Calculated properties

Crystal	Space group	System	Theory	Remark	Result
GaFeO4	No. 109	+1.6% (001) biaxial strain, out-of-plane dimension fixed	r²SCAN	doubtful: the gap is so narrow that the bands may be crossed or inverted	computed lowest direct bandgap 0.341 eV
Sc2Ge2O5	P-3m1	-	r2SCAN+rVV10	-	length of lattice vector a 3.247 Å; lattice parameter c 12.67 Å; ρ 4.524 g/cc; mean distance to the closest neighbouring atom 2.195 Å